Computed values

Cu3Sn (0001) (space group P63/mmc), d_slab = 4.2 Å by r²SCAN → electronic density of states near the Fermi level (within about 0.2 eV) 0.501 states/eV per atom
Fe2PtPd (space group Pmmm), (110) surface, 8.7 Å film by GGA-PBEsol → electronic density of states near the Fermi level (within about 0.2 eV) 0.891 states/eV per atom, spin polarization near EF -60.47 %, largest on-site spin moment 3.066 Bohr magnetons
L12 Fe3Pt (space group Pm-3m), (111) surface, 8.6 Å film by DFT-LDA → electronic density of states near the Fermi level (within about 0.2 eV) 1.323 states/eV per atom, spin polarization near EF -55.71 %, largest on-site spin moment 2.784 Bohr magnetons
RuIrSi4 (11-20) (space group R-3m), d_slab = 5.7 Å by GGA-PBEsol → electronic density of states near the Fermi level (within about 0.2 eV) 0.496 states/eV per atom
AuAg3 (11-20) (space group R-3m), d_slab = 5.9 Å by GGA-PBE (remark: doubtful: the k-mesh, or the interpolation on it, may be too coarse) → electronic density of states near the Fermi level (within about 0.2 eV) 0.427 states/eV per atom
VS2 (space group P-3m1), sheet, 3 layers by DFT-LDA → electronic density of states near the Fermi level (within about 0.2 eV) 0.632 states/eV per atom
W3Re (space group R-3m) by revPBE → electronic density of states near the Fermi level (within about 0.2 eV) 0.705 states/eV per atom, mean Fermi velocity ⟨vF⟩ 6.524 10⁵ m/s
PdNiGe2 (100) (space group Pmn21), d_slab = 7.0 Å by GGA-PBEsol → electronic density of states near the Fermi level (within about 0.2 eV) 0.465 states/eV per atom
InLiO (110) (space group P4/mmm), d_slab = 10.4 Å by DFT-LDA → electronic density of states near the Fermi level (within about 0.2 eV) 0.151 states/eV per atom
LaAu2 (space group P6/mmm), (10-11) surface, 10.8 Å film by r²SCAN → electronic density of states near the Fermi level (within about 0.2 eV) 0.739 states/eV per atom
rock-salt zirconium(III) nitride (space group Fm-3m) by WC → electronic density of states near the Fermi level (within about 0.2 eV) 0.327 states/eV per atom, mean Fermi velocity ⟨vF⟩ 10.35 10⁵ m/s
ordered W0.5Mo0.5 (100) (space group Cmmm), d_slab = 6.3 Å by GGA-PBE → electronic density of states near the Fermi level (within about 0.2 eV) 1.236 states/eV per atom
PbSi3C3Sn (space group P3m1), sheet, 1 layer by r²SCAN (remark: doubtful: the k-mesh, or the interpolation on it, may be too coarse) → electronic density of states near the Fermi level (within about 0.2 eV) 0.199 states/eV per atom
D022 niobium trialuminide (100), d_slab = 3.8 Å by r²SCAN → electronic density of states near the Fermi level (within about 0.2 eV) 0.854 states/eV per atom
CaPd2As2 (100) (space group I4/mmm), d_slab = 6.5 Å by GGA-PBE (remark: doubtful) → electronic density of states near the Fermi level (within about 0.2 eV) 0.416 states/eV per atom
TiRh (11-20) (space group P-6m2), d_slab = 8.6 Å by WC → electronic density of states near the Fermi level (within about 0.2 eV) 1.411 states/eV per atom
CoNiAl2 (100) (space group P21), d_slab = 9.2 Å by GGA-PBE → electronic density of states near the Fermi level (within about 0.2 eV) 0.642 states/eV per atom
TiNiGe2 (100) (space group Pmn21), d_slab = 5.8 Å by GGA-PBEsol → electronic density of states near the Fermi level (within about 0.2 eV) 0.787 states/eV per atom
RuCu2 (001) (space group I4/mmm), d_slab = 17.5 Å by GGA-PBE → electronic density of states near the Fermi level (within about 0.2 eV) 0.932 states/eV per atom
WP2 (tungsten diphosphide) (space group Cmc21), (010) face, d_slab = 11.1 Å by GGA-PBE → electronic density of states near the Fermi level (within about 0.2 eV) 0.370 states/eV per atom
NiGe (nickel monogermanide) (space group Pmmn), (010) face, d_slab = 6.7 Å by r²SCAN → electronic density of states near the Fermi level (within about 0.2 eV) 0.383 states/eV per atom
TiSb2 (titanium diantimonide) (space group I4/mcm), (101) face, d_slab = 8.7 Å by r²SCAN → electronic density of states near the Fermi level (within about 0.2 eV) 0.596 states/eV per atom
Ru3Al (space group Immm) by optB88-vdW → electronic density of states near the Fermi level (within about 0.2 eV) 0.911 states/eV per atom, mean Fermi velocity ⟨vF⟩ 3.252 10⁵ m/s
Ta2NbCN2 (space group Amm2) by r2SCAN+rVV10 → electronic density of states near the Fermi level (within about 0.2 eV) 0.215 states/eV per atom
WMoN (space group I-4m2) by GGA-PBEsol → electronic density of states near the Fermi level (within about 0.2 eV) 0.646 states/eV per atom
PdCrSb2, film with its surfaces parallel to the (10-10) planes, around 7 angstroms thick, outermost antimony swapped out for arsenic by GGA-PBEsol → electronic density of states near the Fermi level (within about 0.2 eV) 0.557 states/eV per atom, spin polarization near EF 6.73 %, largest on-site spin moment 2.735 Bohr magnetons
CoP (cobalt monophosphide), film with its surfaces parallel to the (100) planes, around 8 angstroms thick, outermost phosphorus swapped out for boron by GGA-PBE → electronic density of states near the Fermi level (within about 0.2 eV) 0.615 states/eV per atom
NiCuAl2 (space group P4/mmm) by GGA-PBEsol → electronic density of states near the Fermi level (within about 0.2 eV) 0.224 states/eV per atom
PtCu5 (space group Cmmm) by r²SCAN → electronic density of states near the Fermi level (within about 0.2 eV) 0.292 states/eV per atom
Ni2SiGe (space group Pmc21), (010) surface, 17.2 Å film by GGA-PBE → electronic density of states near the Fermi level (within about 0.2 eV) 0.439 states/eV per atom
NiZnSn2 (space group P-3m1), (10-10) surface, 11.0 Å film by GGA-PBE → electronic density of states near the Fermi level (within about 0.2 eV) 0.478 states/eV per atom
ThCr2Si2-type BaRh2As2 (101), d_slab = 11.5 Å by GGA-PBE → electronic density of states near the Fermi level (within about 0.2 eV) 0.508 states/eV per atom